rev-vdW-DF2 gives a freestanding sheet of Hf2ZrTiSe8 (space group P2) (1 layer thick) an electron affinity χ of 5.4 eV. HLE16 gives the (11-20) surface of CsIF6 (space group R-3) (4.1 Å film) an electron affinity χ of 5.8 eV.